According to HSE06-D3(BJ)//r2SCAN+rVV10, the etch step (*O)SiF3 + HF(g) + NH3(g) → *OH + NH3(g) + SiF4(g) (HF breaking the last Si-O back bond, with NH3 as the proton's relay) on α-cristobalite SiO2(101) with 4.9 single silanols per nm² (1.63 nm² cell) (remark: not checked against measurements; a proton is already shared or passed in the adsorbed state) has a co-adsorption energy of both molecules before reaction (negative if bound) of -1.75 eV.